Simulation summary

DFT (LDA) run on NbTi2Sn2S10 [C2/m], ultrathin sheet, 1 layer finished: computed band-gap energy = 0.0 eV
HISS run on Ga2PBi [I-42d], (110)-oriented surface, 4.2 Å film (remark: doubtful: it includes the strain energy of another functional's geometry) finished: surface energy = 0.5 J/m2